* rhombohedral Ca2Mg2Cu6Zn9 (R-3m), (01-12)-oriented surface: DFT-r2SCAN E_vac − EF 3.7 eV
* orthorhombic CsZnScS3 (Pnma): r²SCAN+rVV10 net magnetic moment μ 0.0 μ_B/atom
* cubic InI (Fm-3m): r²SCAN+rVV10 net magnetic moment μ 0.0 μ_B/atom
* K2NaSbSeS3 (Pnma): r²SCAN+rVV10 density ρ 2.86 g/cm^3, energy relative to competing phases 42 meV atom⁻¹, atomization energy per atom 3.20 eV/atom